DFT results

| compound | symmetry | system | method | remark | result |
|---|---|---|---|---|---|
| WO2 | - | P_O in a sheet, with 7.14% phosphorus | DFT (PBEsol) | doubtful | work function φ 6.86 eV |
| PdSe | P-3m1 | neutral Pd vacancy, 36-atom cell, Pd-rich | SevenNet-l3i5 (machine-learned potential) | - | formation energy E_f -0.18 eV |